Simulation summary

compound; method; segregation energy from the bulk [eV]
B-for-Si substitution at plane 3, site 2 (4-fold coordinated by Si) in a-Ti0.50Si0.50-on-Si contact sample 26; PET-MAD (a learned potential, unrelaxed); -0.458